Calculated properties

Q: What does DFT (PBEsol) give for a (010) thin film of AgAuCuSn (~9 Å thick, indexed on the ordered crystal's axes)?
A: The work function Φ is 4.6 eV.

Task: estimate the r²SCAN+D3(BJ) result for an ultrathin sheet of Cu2VS4 (P-42m) (1-layer).
Answer: work function Φ 6.2 eV

Q: What does r2SCAN meta-GGA give for a (101) film of Ag2Cu3 (about 8 Å thick, with Ir for the outermost Ag)?
A: The work function Φ is 4.9 eV.

Task: estimate the DFT-LDA result for the (10-10) CaAgBi surface (P63mc) (16.7 Å thick).
Answer: work function Φ 4.3 eV

Task: estimate the DFT (PBEsol) result for the (101) Ni3CuAl2 surface (P4/mmm) (8.2 Å thick).
Answer: work function Φ 4.3 eV

Q: What does r²SCAN+rVV10 give for the (101) CrNi5 surface (P4/mmm) (9.5 Å thick) (remark: doubtful)?
A: The work function Φ is 4.5 eV.

Task: estimate the HSE06 hybrid DFT result for the (10-10) TaCrAlC surface (P63mc) (10.3 Å thick).
Answer: work function Φ 4.3 eV

Task: estimate the DFT (PBEsol) result for a (010) thin film of NiYb (~10 Å thick) (remark: doubtful).
Answer: work function Φ 3.3 eV

Task: estimate the HISS+SOC result for a (11-20) thin film of Sr2LaTe3 (t_film ≈ 9 Å, surface ∥ parent {110}_cubic, outermost Sr → Ca) (remark: doubtful: this k-mesh is coarse for a metal).
Answer: work function Φ 2.9 eV

Task: estimate the HSE12s result for the (010) surface of ZrTaW2C4 (P21/m) (7.8 Å film).
Answer: work function Φ 4.0 eV

Task: estimate the r2SCAN meta-GGA result for the (001) Co2Ag2Cu surface (C2/m) (11.0 Å thick).
Answer: work function Φ 4.2 eV

Q: What does rMS-RPBEl give for the (100) La2AgSn2 surface (P4/mbm) (11.4 Å thick)?
A: The work function Φ is 2.5 eV.